Calculated properties

r²SCAN on r²SCAN+rVV10 geometries gives intact adsorbed acetic acid on F/a-HfO2 at 6.7 F atoms nm⁻² (coverage = 0.84/nm2) (remark: one small patch, and a learned potential made the glass; the surface is metastable, as it has a lower form; at best metastable, as a reacted form is lower; a bond of the surface opens) a ΔE_vac (adsorbate-covered minus adsorbate-free surface) of -0.73 eV.